formula  case  theory  remark  surface stress along the 6.37 Å cell edge (tensile positive) [N/m]  surface stress perpendicular to the 6.37 Å cell edge (tensile positive) [N/m]  magnitude of the surface shear stress along the 6.37 Å cell edge [N/m]
(101̄0)-cut slab of B4 (wurtzite, P63mc) GaN with 6 cationic layers and vacuum on both sides  2×1 cell, with 1 NH3 taken up on each face per 33 Å² cell  r2SCAN+rVV10  not checked against measurements  -0.97  -0.62  0.00